{"compound": "initially bare Si(111), with adatoms and rest atoms (2×2), after adsorbing 1.3 H per nm²", "system": "1.53 nm² cell", "method": "r2SCAN+rVV10", "remark": "this method missed its lab check on level shifts", "modification-induced vacuum level shift, measured against the potential deep inside the slab [eV]": -0.08}